Formula & Case & Functional & Remark & Result \\
\hline
5-layer stack of WSe2 in AbA CaC BcB CaC AcA stacking & stacking sequence read from the bottom up, capital letters denote anions & optB86b-vdW & not checked against measurements & vacuum-aligned VBM (upper-side vacuum) -5.064 eV; E$_{CBM}$ − E$_{vac}$ (top side) -3.984 eV \\
3R-stacked bilayer WS$_2$ (AbA BcB) & under a normal load of 1 GPa, stacking sequence read from the bottom, uppercase = anion & rev-vdW-DF2 with spin-orbit coupling & not checked against measurements & absolute Γ-point VBM position (referenced to the vacuum above) -5.508 eV; layer 1 contribution to the VBM (layers counted from the bottom) 46 %; layer 2 contribution to the VBM (layers counted from the bottom) 54 %; energy of the conduction band bottom at 0.53 of the Γ-to-K line with the top-side vacuum level set to zero -4.312 eV; CBM weight on layer 1 from the bottom 64 %; CBM weight on layer 2 from the bottom 36 % \\
6-layer stack of BN in Ab Bc Ab Bc Ab Bc stacking & stacking sequence read from the bottom up, capital letters denote anions & rev-vdW-DF2 & not checked against measurements & vacuum-aligned VBM (upper-side vacuum) -5.904 eV; E$_{CBM}$ − E$_{vac}$ (top side) -1.615 eV \\